Computed values

Ga2Al3N3P2 [R3m], Ge substituting for Al (next to 1 N), 1 in 12 by r2SCAN → electronic density of states near the Fermi level (within about 0.4 eV) 0.090 states/eV per atom
AgCr2S4 [I4_1/amd] by LDA → electronic density of states near the Fermi level (within about 0.4 eV) 0.445 states/eV per atom, spin polarization near the Fermi level 79.24 %, largest single-site spin moment (m_max) 2.947 μB
SnRh6W [P4/mmm] by HSE06 → electronic density of states near the Fermi level (within about 0.4 eV) 0.416 states/eV per atom
Hf5TiC5N [P2/m], neutral C_i defect, 24 atoms per supercell by r²SCAN+SOC → electronic density of states near the Fermi level (within about 0.4 eV) 0.170 states/eV per atom
Ge2SbTe4 [P-1], Se_Te defect (5-fold site), 1 of 20 replaced by AM05 → electronic density of states near the Fermi level (within about 0.4 eV) 0.350 states/eV per atom
Sn2La6NO [Fm-3m] by vdW-DF3-opt2 → electronic density of states near the Fermi level (within about 0.4 eV) 0.763 states/eV per atom
PtSSe [P3m1] by r²SCAN+rVV10 → electronic density of states near the Fermi level (within about 0.4 eV) 0.081 states/eV per atom
Ni4V3Si4 [Immm], neutral Vac_Ni defect, 33 atoms per supercell by LDA → electronic density of states near the Fermi level (within about 0.4 eV) 0.866 states/eV per atom
Zr3AlC2 MAX phase [P63/mmc], Ga substituting for Al, 1 in 6 by HSE06 → electronic density of states near the Fermi level (within about 0.4 eV) 0.222 states/eV per atom
IrBa2O6 [P6_3mc], Fe_Ir defect, 1 of 4 replaced by PBEsol → electronic density of states near the Fermi level (within about 0.4 eV) 0.616 states/eV per atom, spin polarization near the Fermi level -18.55 %, total spin magnetic moment of the cell 5.152 μB, largest single-site spin moment (m_max) 2.075 μB
PdIr2Si2 [P4/mbm], neutral V_Si defect, 40 atoms per supercell by HSE06 → electronic density of states near the Fermi level (within about 0.4 eV) 0.286 states/eV per atom
Ca2Ni4InSb3 [C222] by HSE06 → electronic density of states near the Fermi level (within about 0.4 eV) 0.387 states/eV per atom
FeSi2 [P4/mmm], Mn_Si defect, 1 of 16 replaced by PBEsol → electronic density of states near the Fermi level (within about 0.4 eV) 0.403 states/eV per atom, spin polarization near the Fermi level 6.27 %, total spin magnetic moment of the cell 3.908 μB, largest single-site spin moment (m_max) 2.927 μB
Sn4TaS6Se4 [P3m1] by rVV10 → electronic density of states near the Fermi level (within about 0.4 eV) 0.225 states/eV per atom
Sr3Pd7Si2 [C2/m], neutral Sr interstitial, 36-atom cell by HSE06 → electronic density of states near the Fermi level (within about 0.4 eV) 0.307 states/eV per atom
Fe6Ta2B [Fm-3m], neutral V_B defect, 36 atoms per supercell by r2SCAN → electronic density of states near the Fermi level (within about 0.4 eV) 0.721 states/eV per atom, spin polarization near the Fermi level -75.28 %, largest single-site spin moment (m_max) 2.422 μB
V6TeSe [Pm-3] by SCAN → electronic density of states near the Fermi level (within about 0.4 eV) 0.608 states/eV per atom
Hf3Zr3FeBi2 [P-62m], Ta substituting for Zr, 11.1% Ta by PBEsol → electronic density of states near the Fermi level (within about 0.4 eV) 0.816 states/eV per atom
ThSi2-type YSi2 [I4_1/amd], Bi_Si defect, 1 of 20 replaced by OFR2 → electronic density of states near the Fermi level (within about 0.4 eV) 0.410 states/eV per atom
Pt4Co3WMo [Cm] by PBEsol+SOC → electronic density of states near the Fermi level (within about 0.4 eV) 0.915 states/eV per atom, largest single-site spin moment (m_max) 1.180 μB, highest atom-resolved orbital moment mL in absolute value 0.033 μB
W3MnB8 [Pm] by r²SCAN-L → electronic density of states near the Fermi level (within about 0.4 eV) 0.333 states/eV per atom, spin polarization near the Fermi level 3.54 %, largest single-site spin moment (m_max) 2.467 μB
TiCoInS3 [P2_1/m], neutral S_i defect, 36 atoms per supercell by HSE06 (remark: doubtful: the average over energy may be far from the value at the Fermi level itself, and can even change the other way) → electronic density of states near the Fermi level (within about 0.4 eV) 0.064 states/eV per atom, spin polarization near the Fermi level -52.48 %
Ga2Au2CaLa [C2/m] by r2SCAN → electronic density of states near the Fermi level (within about 0.4 eV) 0.640 states/eV per atom
Cu3Au13 [Amm2], neutral V_Au defect (site 6 of 7), 32 atoms per supercell by HSE06 → electronic density of states near the Fermi level (within about 0.4 eV) 0.226 states/eV per atom
IrLaSiN [P4/nmm], Al_Si defect, 1 of 8 replaced by r2SCAN → electronic density of states near the Fermi level (within about 0.4 eV) 0.320 states/eV per atom
Cr4LaSe8 [R-3m], Mn_Cr defect (site 2 of 2), 1 of 8 replaced by PBEsol → electronic density of states near the Fermi level (within about 0.4 eV) 0.392 states/eV per atom, spin polarization near the Fermi level 72.23 %, total spin magnetic moment of the cell 23.01 μB, largest single-site spin moment (m_max) 3.161 μB
W3NbTa2C6 [Cm], neutral V_Ta defect (site 2 of 2), 24 atoms per supercell by r2SCAN → electronic density of states near the Fermi level (within about 0.4 eV) 0.430 states/eV per atom
Al3NiCoIrZr3 [P3], neutral Ir_Al defect, 27 atoms per supercell by PBEsol → electronic density of states near the Fermi level (within about 0.4 eV) 0.647 states/eV per atom
AlLa2Si [Pmc2_1], neutral V_Al defect, 32 atoms per supercell by LDA → electronic density of states near the Fermi level (within about 0.4 eV) 0.950 states/eV per atom
CuBa2O3 [Immm] by MS0 → electronic density of states near the Fermi level (within about 0.4 eV) 0.117 states/eV per atom
GaIn2Zr [I4/mmm], neutral V_Ga defect, 36 atoms per supercell by HSEsol → electronic density of states near the Fermi level (within about 0.4 eV) 0.327 states/eV per atom
CoTa2 [I4/mcm] by vdW-DF3-opt2 → electronic density of states near the Fermi level (within about 0.4 eV) 0.926 states/eV per atom